SiH (space group P3̄m1, trigonal) / r2SCAN+rVV10 / shear modulus μ: 20 GPa / elastic modulus: 47 GPa
Pt-In compound Pt₃In₅ (space group R3̄m, rhombohedral) / r²SCAN / cell volume per atom: 20.9 A^3/atom
copper titanium tantalum oxide (Cu₃Ti₂Ta₂O₁₂) (space group Pn3̄, cubic) / r2SCAN+U / mass density: 6.77 g/cm³ / energy relative to the most stable decomposition products: 6 meV per atom
Li2Mg2Hg3Al2S9 (space group P1) / r2SCAN+rVV10 / K0: 54 GPa
Ta₃O₆N (space group Cc, monoclinic) / HSE06 / computed Eg^dir: 3.11 eV
Sr₂CaGeI₂ (space group C2/m, monoclinic) / r2SCAN+rVV10 / mass density: 4.17 g/cm³ / energy relative to the most stable decomposition products: 28 meV per atom / cohesive energy Ec: 3.51 eV atom⁻¹
Sr3PtTi2O9 (space group C2/m) / r²SCAN / overpotential for water oxidation to O₂: 0.54 V / free energy change from *OH to *O: 1.77 eV / OH* binding free energy ΔG_OH: 0.38 eV / abs(ΔG_O* − ΔG_OH* − 1.6 eV): 0.17 eV
Li2HgSnTe4 (space group I-4) / r²SCAN / shear modulus μ: 11 GPa / elastic modulus: 28 GPa
Sr₃(AsO₄)₂ (strontium arsenate) (space group R3̄m, rhombohedral) / r²SCAN / formation energy: -2.52 eV atom⁻¹; vs experimental value: formation enthalpy = -3317.1 kJ/mol (298 K)
ZnAl₂SiN₄ (space group Pmc2₁, orthorhombic) / r²SCAN / shear modulus μ: 130 GPa / elastic modulus: 325 GPa
Li₄Sr₄Ga₃AlN₈ (space group P1̄, triclinic) / DD-RSH-CAM with spin-orbit coupling / computed bandgap: 3.59 eV
barium strontium iron oxide (BaSr₁₁Fe₈O₂₄) (space group Cm, monoclinic), (001) facet / r2SCAN+U / surface energy σ: 0.86 J m⁻²